First-principles data

Formula, Symmetry, System, Functional, Result
Mo2W3N5, "P-6m2, No. 187", uniaxial [11-20] strain of +1.6%, DFT-LDA, density of states within about 0.2 eV of the Fermi energy 0.556 states/eV per atom
WNb2TaGe4, "R3m, No. 160", -, DFT (PBEsol), density of states within about 0.2 eV of the Fermi energy 0.567 states/eV per atom
Ga2MgP2, "R-3m, No. 166", at the lattice parameters of MgGa2As2, DFT (PBE), density of states within about 0.2 eV of the Fermi energy 0.100 states/eV per atom
WPBr, "P-6m2, No. 187", -, DFT (r2SCAN), density of states within about 0.2 eV of the Fermi energy 0.838 states/eV per atom
Ni2PI, "Cm, No. 8", -, DFT (r2SCAN), density of states within about 0.2 eV of the Fermi energy 0.586 states/eV per atom
MgSr, "Pm-3m, No. 221", at the lattice parameters of SrHg, DFT (PBE), density of states within about 0.2 eV of the Fermi energy 0.808 states/eV per atom; average Fermi velocity 4.782 10⁵ m/s; arithmetic mean of the Voigt and Reuss shear moduli 14.86 GPa; E_VRH 38.32 GPa; elastic modulus C11 38.86 GPa; elastic modulus C12 26.14 GPa
CoPt3GeSi3, Pm, -2% biaxial strain in the (010) plane, r2SCAN+rVV10, density of states within about 0.2 eV of the Fermi energy 0.243 states/eV per atom; E_strained − E_unstrained 9.381 meV atom⁻¹; average in-plane stress (σxx + σyy)/2 (tensile > 0) -5.396 GPa
Ni3Cu3InBi, Pm, -0.5% biaxial strain in the (001) plane, DFT (PBEsol), density of states within about 0.2 eV of the Fermi energy 0.533 states/eV per atom; E_strained − E_unstrained 0.477 meV atom⁻¹; average in-plane stress (σxx + σyy)/2 (tensile > 0) -0.962 GPa
BC8 Sn, -, -, WC, density of states within about 0.2 eV of the Fermi energy 0.312 states/eV per atom
Co3Fe4Mn, "Pm, No. 6", uniaxial [001] strain of -1%, DFT (PBE), density of states within about 0.2 eV of the Fermi energy 0.873 states/eV per atom; spin polarization near the Fermi level 3.80 %; highest spin magnetic moment among all atomic sites 2.576 Bohr magnetons
AgAu2Ge, "Amm2, No. 38", at the lattice parameters of Au2AgSn, DFT (r2SCAN), density of states within about 0.2 eV of the Fermi energy 0.340 states/eV per atom
A15 Nb3Sb, -, -1% biaxial strain parallel to (111), r2SCAN+rVV10, density of states within about 0.2 eV of the Fermi energy 0.505 states/eV per atom